crystal	space group	system	theory	remark	minimum nearest-neighbour distance [Å]
GaIn2As2Sb	Cm	-	r2SCAN	-	2.456
Cs2TeCl6	Fm-3m	(111) facet, 11.6-Å-thick slab	LDA	doubtful	2.532
AgAl5	P2/m	-	LDA	-	2.773
Al3Cu	C2/m	-	PBEsol	-	2.638